Calculated properties

crystal & case & functional & remark & reverse activation barrier from the separately adsorbed products [eV] \\
\hline
HCl* → Cl* + H* on O-precovered Mo(110) (10.7 O/nm²) & slab area 1.12 × 10⁻¹⁴ cm² per cell & optB88-vdW//rev-vdW-DF2 & the same calculation in rev-vdW-DF2 missed its lab check on clean surfaces' barriers; the layer rearranges into a lower form than its reference; the layer has a lower arrangement that the search missed; the saddle is mainly another motion than the bond's breaking & 1.97 \\